Formula & Symmetry & Theory & Result \\
\hline
Ti4Nb3Al intermetallic & P4/mmm & r²SCAN & elastic constant C11 170 GPa; elastic constant C12 85.3 GPa; elastic constant C13 107 GPa; elastic constant C33 144 GPa; elastic constant C44 57.9 GPa; elastic constant C66 29.7 GPa \\
LiCeAc2S5 (lithium cerium actinium sulfide) & Cmc21 & r²SCAN & magnetic moment per atom 0.00 μ_B/atom \\
Sc2Fe6Ge3 (scandium iron germanide) & P-62m & r²SCAN & Sc 3d orbital occupancy per atom 1.9; occupied Sc 3d band center relative to the Fermi level -2.05 eV; Fe 3d orbital occupancy per atom 6.8; occupied Fe 3d band center relative to the Fermi level -2.52 eV; Ge 4s orbital occupancy per atom 1.5; occupied Ge 4s band center relative to the Fermi level -9.24 eV \\
Cs2NiU3O12 (cesium nickel uranium oxide) & R-3m & HSE06 & calculated band gap 2.29 eV \\
Mg2HfS4 & P4122 & r²SCAN & non-SOC r2SCAN band gap 2.14 eV \\
Mg5Pd4Ga intermetallic & P4/mmm & r²SCAN & intraband plasma frequency 6.35 eV; RMS Fermi velocity 9.04 ×10⁵ m/s; resistivity–mean free path product (ρλ) 11.7 ×10⁻¹⁶ Ω m²; minimum plasma energy ħω_p 5.89 eV; maximum plasma energy ħω_p 6.57 eV; best-axis ρλ 10.5 ×10⁻¹⁶ Ω m² \\
TlNpSnCl6 (thallium neptunium tin chloride) & P-31c & r²SCAN+U & Cl quadrupolar coupling constant CQ (absolute value) 9.67 MHz; frequency of the uppermost Cl NQR line 5.16 MHz \\
CoCrO4 & I41md & r²SCAN+U & imaginary part of the dielectric constant due to interband transitions at 3 eV 6.1; imaginary part of the dielectric constant due to interband transitions at 5 eV 7.8 \\
CuMgInTe3 (copper magnesium indium telluride) & Cm & r²SCAN+rVV10 & elastic constant C11 78.2 GPa; elastic constant C12 27.1 GPa; elastic constant C13 33.9 GPa; elastic constant C22 75.7 GPa; elastic constant C23 36.1 GPa; elastic constant C33 69.2 GPa \\
CsRb2Al3F12 & R-3m & r²SCAN shifted to the HSE06 gap & long-wavelength refractive index 1.41; high-frequency dielectric constant ε∞ 1.99; index of refraction at 589 nm 1.42; long-wavelength birefringence 0.002; Δn(589 nm) 0.002; constringence 120 \\
β-N2SZr2 & - & r²SCAN & K/μ 2.20; longitudinal sound velocity 7.04 km/s; vt 3.74 km/s; average elastic wave velocity vm 4.18 km/s; θD 510 K; minimum lattice contribution to the thermal conductivity 1.4 W/mK \\
Cu2AuAl intermetallic & P4/mmm & r²SCAN & Al quadrupolar coupling constant CQ (absolute value) 0.522 MHz; frequency of the uppermost Al NQR line 0.157 MHz \\
Y2Cu2Sn intermetallic & Immm & r²SCAN & Y 4d orbital occupancy per atom 2.1; occupied Y 4d band center relative to the Fermi level -2.06 eV; Cu 3d orbital occupancy per atom 9.7; occupied Cu 3d band center relative to the Fermi level -3.41 eV; Sn 5s orbital occupancy per atom 1.4; occupied Sn 5s band center relative to the Fermi level -7.94 eV \\
Ca3Ni4In7 intermetallic & C2/m & r²SCAN & width of the hyperbolic region 0.00 eV; average interband contribution to Im(ε) in the 800–2500 nm range 47 \\
Sc2Zn3Ge3 (scandium zinc germanide) & Pmmm & r²SCAN & imaginary part of the dielectric constant due to interband transitions at 0.5 eV 113; imaginary part of the dielectric constant due to interband transitions at 0.75 eV 63; imaginary part of the dielectric constant due to interband transitions at 1 eV 41; imaginary part of the dielectric constant due to interband transitions at 1.25 eV 33; imaginary part of the dielectric constant due to interband transitions at 1.5 eV 27; imaginary part of the dielectric constant due to interband transitions at 2 eV 29 \\
Sc2RhAu6 intermetallic & C2/m & r²SCAN & scandium 3d density of states at the Fermi energy per eV per scandium atom 0.48; rhodium 4d density of states at the Fermi energy per eV per rhodium atom 0.37; gold 5d density of states at the Fermi energy per eV per gold atom 0.058 \\